G0W0 from r²SCAN run on HP2O3 (space group P1), start: r²SCAN finished: G0W0-corrected r2SCAN minimum direct band gap = 5.75 eV, lowest direct bandgap relative to the fundamental bandgap (one-shot GW from r2SCAN) = 0.29 eV
G0W0 from r²SCAN run on K2NiF4-type Ba2ZrO4, start: r²SCAN finished: G0W0-corrected r2SCAN minimum direct band gap = 5.38 eV, lowest direct bandgap relative to the fundamental bandgap (one-shot GW from r2SCAN) = 0.18 eV
G0W0 from r²SCAN run on LiBeSb (space group F-43m), start: r²SCAN finished: G0W0-corrected r2SCAN minimum direct band gap = 2.77 eV, lowest direct bandgap relative to the fundamental bandgap (one-shot GW from r2SCAN) = 1.04 eV
G0W0 from r²SCAN run on potassium wolframate (space group C2/m) finished: G0W0-corrected r2SCAN minimum direct band gap = 7.56 eV, lowest direct bandgap relative to the fundamental bandgap (one-shot GW from r2SCAN) = 0.22 eV
G0W0 from r²SCAN run on K5Mo4AsO16 (space group P-1), start: r²SCAN finished: G0W0-corrected r2SCAN minimum direct band gap = 5.78 eV, lowest direct bandgap relative to the fundamental bandgap (one-shot GW from r2SCAN) = 0.01 eV
G0W0 from r²SCAN run on AcInO3 (space group Pnma), start: r²SCAN finished: G0W0-corrected r2SCAN minimum direct band gap = 4.32 eV, lowest direct bandgap relative to the fundamental bandgap (one-shot GW from r2SCAN) = 0.00 eV
G0W0 from r²SCAN run on Ru4SeS7 (space group R3), start: r²SCAN finished: G0W0-corrected r2SCAN minimum direct band gap = 1.25 eV, lowest direct bandgap relative to the fundamental bandgap (one-shot GW from r2SCAN) = 0.24 eV
G0W0 from r²SCAN run on Y2O2(SO4) (space group C2/c) finished: G0W0-corrected r2SCAN minimum direct band gap = 8.03 eV, lowest direct bandgap relative to the fundamental bandgap (one-shot GW from r2SCAN) = 0.08 eV
G0W0 from r²SCAN run on lanthanum orthotantalate (space group I41/a) finished: G0W0-corrected r2SCAN minimum direct band gap = 7.32 eV, lowest direct bandgap relative to the fundamental bandgap (one-shot GW from r2SCAN) = 0.00 eV
G0W0 from r²SCAN run on K2LiV5O14·5H2O (space group P-1) finished: G0W0-corrected r2SCAN minimum direct band gap = 4.30 eV, lowest direct bandgap relative to the fundamental bandgap (one-shot GW from r2SCAN) = 0.01 eV
G0W0 from r²SCAN run on Y2Se3 (space group Pnma), start: r²SCAN finished: G0W0-corrected r2SCAN minimum direct band gap = 1.44 eV, lowest direct bandgap relative to the fundamental bandgap (one-shot GW from r2SCAN) = 0.00 eV